Q: What does r²SCAN+rVV10 give for a surface Ti atom (bonded to H and 7 Si, and to B of the adsorbate; level with the adsorbate-free surface's top heavy atom) beside intact adsorbed BH3 on clean C54 TiSi2(001) surface (coverage 0.64 per nm²) (remark: the thin slab distorts; the surface is metastable, as it has a lower form; a bond of the surface opens)?
A: The interatomic distance between bonded Ti and H atoms is 2.08 Å, the minimum bond distance r_min(Ti–Si) is 2.50 Å, the d_max(Ti–Si) is 2.92 Å and the Ti–B bond length to the adsorbate is 2.80 Å.